DFT results

Within harmonic transition-state theory on rev-vdW-DF2, MoF5* + Si* → MoF4* + SiF* on Mo(110) (10.7 Si/nm² precoverage) (1.12 nm² cell) (remark: this method missed its lab check on clean surfaces' barriers; a ligand has nearly left the adsorbed molecule; an adsorbed state may be short-lived; the surface itself rearranges; the path may rise further; only an estimate, as no saddle converged; may be too fast, as any rise to the separated fragments isn't counted) is found to have a log10 of the forward rate constant in s⁻¹ (200 °C, per site at unit coverages) of 0.1, a log10 of the forward rate constant in s⁻¹ (300 °C, per site at unit coverages) of 2.2 and a log10 of the forward rate constant in s⁻¹ (400 °C, per site at unit coverages) of 3.6.
N on O's site next to Ti on Hf's site in monoclinic HfO2 (P21/c) (charge 0, spin 1/2, on the O site with 3 Hf at a mean 2.08 Å, about C1 symmetry, nucleus: N with 1 Ti at 1.95 Å and 2 Hf at 2.16 to 2.22 Å, part of the defect and with the most spin) was studied in HSE06 (remark: this charge is never the stable one), where its principal ¹⁴N hyperfine value (smallest in size) equals -17.0 MHz, its principal ¹⁴N hyperfine value (middle in size) equals -17.3 MHz, its principal ¹⁴N hyperfine value (largest in size) equals 91.7 MHz and its core-polarization part of the isotropic ¹⁴N hyperfine coupling equals -37.7 MHz.
The etch step (*Si)2(*SiI)SiI + HCl(g) → (*Si)2SiICl + *SiHI (HCl breaking the Si-Si dimer bond) on Si(100)-(2×1), with one I on each dimer atom (1.18 nm² cell) was studied in HSE06-D3(BJ)//r²SCAN+rVV10 (remark: includes the strain of a crowded layer; its k-points omit Γ, so the gap may be too wide), where its theoretical gap of the thin slab with its surface states (before the step) equals 1.84 eV, its highest occupied level of the slab (before the step, relative to vacuum) equals -5.86 eV, its lowest unoccupied level of the slab (before the step, relative to vacuum) equals -4.01 eV, its theoretical gap of the thin slab with its surface states (at the transition state) equals 1.78 eV and its theoretical gap of the thin slab with its surface states (with the products adsorbed) equals 1.87 eV.
Within PBEsol, the band of the O-H stretch of hydrogen-bonded OH bonded to two Al and Ru (the higher in wavenumber of 2 such; one mode per cell) at the reacting site after the step O-H* + Ru(EtCp)2 → O-Ru(EtCp)* + EtCpH on hydroxylated α-Al2O3(0001) with a bridging OH density of 15.3 nm⁻² (1.4 nm² cell) (remark: such values missed their lab check in r2SCAN+rVV10; the product may have lower forms) is found to have a harmonic wavenumber of 3438 cm-1.